First-principles data

[r²SCAN+SOC] PtNi3Si4 (Pm), Pd substituting for Ni (site 3 of 3), 8.33% Pd: near-Fermi-level density of states (DOS, window half-width ≈ 0.4 eV) = 0.291 states/eV per atom
[optB88-vdW] TaWMo2Si8 (Pmmm), In substituting for Si (next to 4 Mo, 5 Si and 1 Ta), 12.5% In: near-Fermi-level density of states (DOS, window half-width ≈ 0.4 eV) = 0.325 states/eV per atom